[r2SCAN] In4NSb3 in R3m: cell volume per atom = 30.0 Å3/atom
[r2SCAN+D3(BJ)] C6H6BrN in P21/m, at 1.5 GPa: calculated lowest direct band-gap energy E_dir = 3.945 eV